Simulation summary

formula & space group & case & theory & remark & result & observed \\
\hline
Y2ScNb & Pmm2 & - & WC & - & DOS near EF (about ±0.2 eV) 1.184 states/eV per atom; average vF 2.384 10⁵ m/s & - \\
Ni2PtPd & C2/m & - & WC & - & DOS near EF (about ±0.2 eV) 1.480 states/eV per atom; average vF 2.578 10⁵ m/s; electron spin polarization in an energy window around EF -70.41 %; highest spin magnetic moment among all atomic sites 0.785 μ_B & - \\
Ta2Ru2PtCo3 & C2/m & - & r2SCAN meta-GGA & doubtful: it includes the strain energy of another functional's geometry & formation energy -0.20 eV atom⁻¹ & - \\
ordered Sn0.1875Si0.3125Ge0.5 & Cm & Cm chemical order, 29% hetero-pairs & revPBE & doubtful: it includes the strain energy of another functional's geometry & total energy minus that of the Cm configuration in which 50% of pairs are unlike 7.851 meV/atom & - \\
AgGaOS & Pmm2 & -2.4% (010) biaxial strain & DFT (PBEsol) & - & unit cell dimension a 3.191 Å; lattice constant b 3.727 Å; unit cell dimension c 5.542 Å; crystal density 5.684 g/cm3; mean nearest-neighbor separation 2.082 Å; minimum first-shell coordination distance d_min of S 2.270 Å & - \\
Pt5InPb & P4/mmm & - & vdW-DF-cx & - & DOS near EF (about ±0.2 eV) 0.442 states/eV per atom & - \\
GdO & R3m & - & HSE06 hybrid DFT & - & highest spin magnetic moment among all atomic sites 6.954 μ_B & - \\
Fe3Ni2 & Fmmm & - & MACE-MPA-0 (machine-learned potential) & - & formation energy 0.00 eV atom⁻¹ & - \\
KBiHf2O6 & Amm2 & - & MACE-MPA-0+D3(BJ) (machine-learned potential) & - & frequency of the lowest Γ-point optical mode (negative values denote imaginary frequencies) 41.51 cm-1 & - \\
MoSeO4 & P2/m & - & DFT (PBEsol) & - & unit cell dimension a 4.610 Å; lattice constant b 3.235 Å; unit cell dimension c 4.614 Å; crystal density 5.766 g/cm3; mean nearest-neighbor separation 1.982 Å; lattice angle β of the conventional cell 90.35 ° & - \\
ordered W0.5Mo0.5 & Pmm2 & ε = +2.4% along [010], all other strain components zero & DFT (PBEsol) & - & DOS near EF (about ±0.2 eV) 0.544 states/eV per atom; uniaxial normal stress (compression negative) 10.85 GPa & - \\
CrVO4 & P-421m & +1.2% biaxial strain in the (100) plane & DFT (PBE) & - & unit cell dimension c 5.819 Å; crystal density 4.612 g/cm3; mean nearest-neighbor separation 1.896 Å; minimum first-shell coordination distance d_min of Cr 1.941 Å; distance from chromium to the furthest atom in its first coordination sphere 1.974 Å; strain along the (100) plane normal -1.525 % & - \\
Hg3AsSe4I & - & sheet & RPBE & - & computed band gap 1.90 eV & - \\
TiCrN2 & P-3m1 & +1% (0001) biaxial strain & r2SCAN meta-GGA & - & DOS near EF (about ±0.4 eV) 0.293 states/eV per atom; electron spin polarization in an energy window around EF 1.41 %; highest spin magnetic moment among all atomic sites 2.827 μ_B & - \\
CoPtAl2 & P4/mmm & +2% (001) biaxial strain & DFT (PBE) & - & atomic volume 13.5 Å³/atom & - \\
Sr2NbTiO6 & P4/mmm & +1.5% biaxial strain in the (110) plane & rev-vdW-DF2 & doubtful: the k-mesh, or the interpolation on it, may be too coarse & DOS near EF (about ±0.2 eV) 0.194 states/eV per atom & - \\
GeBi2Se2Te2 & - & free-standing 2D crystal & DFT (PBEsol) & without LO-TO splitting & highest-frequency Γ mode without LO–TO splitting 183 cm-1 & - \\
ScInN2 & P3m1 & -2% biaxial strain in the (0001) plane & PET-OMAD-S (machine-learned potential) & - & total energy per atom referenced to zero strain 8.767 meV/atom; ⟨σ∥⟩ (tension positive) -4.779 GPa & - \\
PtMn & P4/mmm & - & r2SCAN meta-GGA & doubtful: the run may have ended in a false, metastable or unconverged electronic or spin state & DOS near EF (about ±0.4 eV) 0.356 states/eV per atom; highest spin magnetic moment among all atomic sites 3.892 μ_B & ordered moment = 4.3 μB (for Mn, neutron diffraction) \\
VNiSi & F-43m & - & DFT (PBE) & - & atomic volume 13.8 Å³/atom & - \\
hexagonal WSi2 & P6_222 & -4.5% (0001) biaxial strain & DFT (PBE) & - & electron band mass 0.34 m_0 & - \\
In7AlAs8 & Pmm2 & +1.5% biaxial strain in the (001) plane & WC & - & atomic volume 28.3 Å³/atom & - \\
Mo3SnTe8 & - & free-standing 2D crystal, ε_biax = +1.2% in plane & PBE+D3(BJ) & doubtful & E_vac − EF 4.57 eV & - \\
PbSnAs2 & R3m & - & revPBE+D3(BJ) & - & formation energy 0.14 eV atom⁻¹ & - \\
anatase-type ZrO2 & - & - & DFT (PBEsol) & - & formation energy -3.48 eV atom⁻¹ & ZrO2 (monoclinic, P21/c): formation enthalpy = -261.5 kcal/mol (298 K) \\
SnSi4Ge5 & I-4m2 & +2% uniaxial strain along [001] & B3LYP & - & computed band gap 1.40 eV & - \\
cubic NbC & - & - & PET-OMAD-S (machine-learned potential) & - & polycrystalline P-wave velocity 7.491 km/s; transverse elastic wave velocity in the polycrystal 4.117 km/s; elastic-constant Debye temperature TD 613.9 K & Debye temperature = 740 K (NaCl type, from elastic constants) \\
MnIrNiSn7 & Fmm2 & - & DFT (PBE) & - & atomic volume 21.1 Å³/atom & - \\
ordered ZnSe0.25S0.75 & P-43m & at 15 GPa & GW (G0W0 from PBE) & - & computed direct gap Eg,dir 3.275 eV & - \\
LaPb2TaO6 & R-3 & R-3 order with 73% unlike pairs & MACE-MPA-0 (machine-learned potential) & - & atomic volume 16.0 Å³/atom & - \\
Fe3SSe2 & P-6m2 & -1.6% uniaxial strain along [1-100] & DFT (PBE) & - & atomic volume 15.1 Å³/atom & - \\
NaTl-type LiCd & Fd-3m & - & WC & - & atomic volume 17.8 Å³/atom & - \\